{"formula": "cobalt", "sg": "P6_3/mmc", "case": "[10-11] tensile deformation with full transverse and shear relaxation", "xc": "GGA-PBEsol", "length of the most stretched Co–Co bond at 8.1% tensile strain [Å]": 2.710, "length of the most stretched Co–Co bond at 8.8% tensile strain [Å]": 3.011, "length of the most stretched Co–Co bond at 10% tensile strain [Å]": 3.123}